{"compound": "gaseous SnBrI2", "system": "name: bromodiiodotin", "method": "G0W0@ωB97X-D3(BJ)//ωB97X-D3(BJ)", "remark": "not checked against measurements", "negative of the energy of occupied level 1 relative to vacuum, counted from the highest, degenerate levels grouped [eV]": 8.7, "negative of the energy of occupied level 2 relative to vacuum, counted from the highest, degenerate levels grouped [eV]": 10.0, "negative of the energy of occupied level 3 relative to vacuum, counted from the highest, degenerate levels grouped [eV]": 10.2, "negative of the energy of occupied level 4 relative to vacuum, counted from the highest, degenerate levels grouped [eV]": 10.4, "negative of the energy of occupied level 5 relative to vacuum, counted from the highest, degenerate levels grouped [eV]": 10.6, "negative of the energy of occupied level 6 relative to vacuum, counted from the highest, degenerate levels grouped [eV]": 10.6}
{"compound": "an N vacancy with added S near the interface of Si3N4 on the polar faces of GaN", "system": "1.4 Å into the GaN from interface 1, the Ga face, (0001), of GaN against Si3N4", "method": "HISS", "remark": "one site in one model; shallow levels aren't counted", "charge state stable throughout the band gap of GaN [e]": 1}
{"compound": "ordered Sc₀.₁₂₅Al₀.₈₇₅N", "space_group": "Cm, #8", "system": "bismuth on the aluminum site, ordered alloy, Wyckoff position 2a, coordinated by 4 N at an average distance of 1.91 Å", "method": "HSE", "most positive stable charge state [e]": 2, "lowest value of q among the stable charge states [e]": -2}
{"compound": "wurtzite gallium nitride", "system": "iridium on the gallium site, charge -1, spin 3/2, about C3v symmetry, nucleus: N with 3 Ga at 1.90 Å and 1 Ir at 2.11 Å, 2.11 Å from the atom with the most spin", "method": "r2SCAN on HSE06 geometries", "e²Qq/h (¹⁴N) [MHz]": 0.07, "Voronoi atomic spin population ρ [electrons]": 0.158}
{"compound": "Si-site Au complexed with H in the vicinity of the Si(001)–SiO₂ interface", "system": "3.6 Å on the silicon side of interface no. 1", "method": "HISS", "remark": "one site in one model; one charge is only metastable; not checked against measurements", "(-1/-2) charge transition level above the Si VBM [eV]": 1.55}
{"compound": "elementary step Mo(NH₃)(PF₃)₃* → Mo(PF₃)₃* + NH₃* on the Mo/N termination of β-Mo₂N(001)", "method": "harmonic transition-state theory on r2SCAN+rVV10//rev-vdW-DF2", "remark": "the same calculation in rev-vdW-DF2 missed its lab check on barriers", "log₁₀ of the forward rate constant k_f (s⁻¹) at 200 °C": 13.0, "log₁₀ of the forward rate constant k_f (s⁻¹) at 300 °C": 13.1, "log₁₀ of the forward rate constant k_f (s⁻¹) at 400 °C": 13.1}
{"compound": "reaction Cu(cod)* → Cu* + cod* on Al/Cu-terminated η2-CuAl(001) (axes b < c < a)", "system": "cod: 1,5-cyclooctadiene", "method": "RPBE//rev-vdW-DF2", "reaction barrier measured from the adsorbed reactant [eV]": 0.56}
{"compound": "octafluorocyclobutane adsorbed on Si(100)-(2×1), with one NH2 and one H on each dimer, and every NH2 on the same side of the row", "system": "coverage 0.85 per nm², intact", "method": "ωB97M-V//r2SCAN+rVV10", "remark": "not checked against measurements", "adsorption energy, negative when adsorption is favourable [eV]": -0.36}
{"compound": "monoclinic-phase HfO₂(001) capacitor with Ti₃AlC(001) electrodes", "system": "added Al atom (bonded to 1 O at 1.82 Å, 1 C at 2.07 Å and 2 Al at 2.74 to 2.78 Å; in the electrode's outer plane) at Al on Ti's site (in the electrode's outer plane) in a stack", "method": "r²SCAN", "remark": "one small model of the interface; the stack's own moments are left out", "aluminum net charge from Bader partitioning of the ground-state density [e]": 1.52}
{"compound": "zinc-blende Ge₀.₅Si₀.₅", "system": "carbon interstitial defect, ordered structure, charge state +1, 1 unpaired electron, free-carrier scattering neglected, defect concentration 1 × 10²⁰ cm⁻³", "method": "HSE06 (partly with r2SCAN force constants) + T-matrix and Boltzmann transport", "remark": "the same calculation in r2SCAN missed its lab check on dopants that give free carriers; leaves out scattering by the defect's spin or reorientation; from a small supercell, whose images affect the defect strongly; the real, disordered material conducts heat much less well", "mean phonon-defect scattering rate τ⁻¹ at 0.5 THz from the force-constant perturbation V_K alone [ns⁻¹]": 0.035, "mean phonon-defect scattering rate τ⁻¹ at 1 THz from the force-constant perturbation V_K alone [ns⁻¹]": 0.71, "mean phonon-defect scattering rate τ⁻¹ at 1.5 THz from the force-constant perturbation V_K alone [ns⁻¹]": 7.3, "mean phonon-defect scattering rate τ⁻¹ at 2 THz from the force-constant perturbation V_K alone [ns⁻¹]": 93, "mean phonon-defect scattering rate τ⁻¹ at 3 THz from the force-constant perturbation V_K alone [ns⁻¹]": 66, "mean phonon-defect scattering rate τ⁻¹ at 4 THz from the force-constant perturbation V_K alone [ns⁻¹]": 57}
{"compound": "a-GaZnO (Ga:Zn = 1:2)", "system": "O atom (bonded to 1 Ga and 3 Zn at 1.92 to 2.01 Å), defect-free, melt-quenched sample 7", "method": "LAK on r2SCAN geometries", "remark": "such values missed their lab check; a learned potential made the glass", "nuclear quadrupole coupling constant C_Q of ¹⁷O [MHz]": 1.91}
{"compound": "homogeneous gas-phase protolytic reaction between ReF₆ and N₂H₄ producing Re(NH₂NH)F₅ and HF", "method": "transition-state theory with Eckart tunneling on r2SCAN-D4//ωB97X-D3(BJ)", "remark": "the same calculation in ωB97M-V missed its lab check on rates; strong spin-orbit coupling is left out", "log10(k_∞/cm³ molecule⁻¹ s⁻¹) at 100 °C": -16.1, "log10(k_∞/cm³ molecule⁻¹ s⁻¹) at 200 °C": -16.0, "log10(k_∞/cm³ molecule⁻¹ s⁻¹) at 300 °C": -15.8, "log10(k_∞/cm³ molecule⁻¹ s⁻¹) at 400 °C": -15.7}